DFT results

Calculations on CoRu₅Sn₆ (No. 12) (under biaxial strain of -2.4% in the (001) plane) with DFT-LDA yield a density of states within about 0.4 eV of the Fermi level of 1.025 states/eV per atom, a spin polarisation near the Fermi level of -17.04 % and a largest spin moment on one atom of 0.958 μB.

Calculations on Fe5Pt2 (C2/m) (on the lattice of Fe5Co2) with DFT-LDA yield a density of states within about 0.2 eV of the Fermi level of 1.177 states/eV per atom, a spin polarisation near the Fermi level of 0.67 % and a largest spin moment on one atom of 2.295 μB.

With r²SCAN, we obtain for NaScS₂ (No. 194) a mean electron effective mass of 0.72 m_e.

With GGA-PBEsol, we obtain for Mg₂LaTaO₆ (No. 148) (ε_[112̄0] = +3%, uniaxial) a volume of 13 Å³/atom.

Calculations on Pb₄GeS₂Se₃ (No. 166) (-1.5% (112̄0) biaxial strain, out-of-plane dimension fixed) with HISS yield a calculated smallest direct gap of 0.704 eV.

Calculations on W3MoS6Se2 (P3m1) with GFN1-xTB (tight binding) yield an elastic constant C33 of 84.49 GPa, an elastic constant C44 of 11.56 GPa and a Poisson's ratio (Hill average) of 0.257.

Calculations on RuCoNiCu2Al5 (Amm2) (-3.6% uniaxial strain along [001], other dimensions held) with r²SCAN yield a calculated band gap of 0.0 eV.

With HSE, we obtain for Nb₅Fe₄Au (No. 123) a calculated band gap of 0.0 eV.

With SevenNet-l3i5 (machine-learned potential), we obtain for Li₂CrI₄ (No. 12) a formation energy of -0.9 eV/atom.

With r²SCAN, we obtain for Ba8Sn3GeP8 (P1) a mean electron effective mass of 0.58 m_e.

Calculations on NaAgTa₂N₄ (No. 1) (at p = 8 GPa) with Hartree-Fock yield a calculated band gap of 9.0 eV.

Calculations on Ti4PtS10 (C2/m) (on the lattice of Sn4PtS10) with optB88-vdW yield a calculated band gap of 0.4 eV.

With GGA-PBEsol, we obtain for MgLa₂CoO₆ (No. 148) (ε_[0001] = +0.8%, uniaxial) a net magnetic moment of 0.1 μB/atom.

Calculations on TiAg (No. 123) with PBEsol+SOC yield a density of states within about 0.2 eV of the Fermi level of 1.198 states/eV per atom.

Calculations on TlNiAlF₆ (No. 149) (+3.6% (0001) biaxial strain, out-of-plane dimension fixed) with PBEsol+DMFT yield a largest lasting moment of a d shell in the paramagnet of 1.942 μB and a largest instantaneous moment of a d shell of 1.956 μB.

With GGA-PBEsol, we obtain for TaNb2MoW12 (Fmmm) (at 16 GPa) a density of states within about 0.4 eV of the Fermi level of 0.423 states/eV per atom.

With GGA-PBEsol, we obtain for PdAu₂In₄ (No. 166) (remark: without LO-TO splitting) a highest zone-center phonon frequency of 183 cm-1.

With MACE-MPA-0 (machine-learned potential), we obtain for Rh₅Ni₃ (No. 119) a bulk modulus of 238 GPa.

Calculations on Ti₆NiAl (No. 200) with optPBE-vdW yield a calculated band gap of 0.0 eV.

Calculations on Mn2CoGe (P4/mmm) (-1.5% biaxial strain in the (001) plane) with PBEsol+SOC yield a calculated band gap of 0.0 eV.

Calculations on SnTe (P63/mmc) with GGA-PBEsol yield a density of states within about 0.2 eV of the Fermi level of 0.187 states/eV per atom, a mean Fermi velocity of 6.642 10⁵ m/s and an energy relative to the I4/mmm structure of -12.14 meV/atom.

Calculations on BaCaMnO₄ (No. 107) (in the BaSrMnO₄ lattice) with PBEsol+U yield a net magnetic moment of 0.0 μB/atom.

Calculations on C₆H₈Ga₂O₄ (No. 2) with HSE06+D3(BJ) yield a calculated smallest direct gap of 4.454 eV.

With GGA-PBEsol, we obtain for Cu₄AgAl₅ (No. 123) a density of 6.040 g/cm³, a mean distance to the nearest neighbour of 2.604 Å, a lattice constant a of 2.804 Å, a lattice constant c of 17.38 Å and a mean distance from the Ag site to its 8 nearest neighbours of 2.830 Å.